{"compound": "platinum nickel germanide (PtNi₂Ge₃)", "space_group": "P4/mmm, No. 123", "method": "HSEsol", "remark": "without LO-TO splitting", "top zone-centre optical mode [cm^-1]": 204}
{"compound": "potassium iridium telluride (KIrTe₂)", "space_group": "P3̄m1, No. 164", "method": "HSE06", "remark": "without LO-TO splitting", "top zone-centre optical mode [cm^-1]": 190}